DFT results

When Cr at an interstitial site (Crᵢ) in quartz (SiO₂) in P3₂21, trigonal is calculated with HSE06 hybrid DFT (remark: a lower state may be missing; less sure for a partly filled d or f shell; a charge may not be stable; the host's gap may be too narrow; this method missed its lab check), the acceptor ionization energy (0/-1) is 7.14 eV, the trap depth E_c − E_t (0/-1) is 0.69 eV, the trap level E_t − E_v (-1/-2) is 7.30 eV and the trap depth E_c − E_t (-1/-2) is 0.52 eV.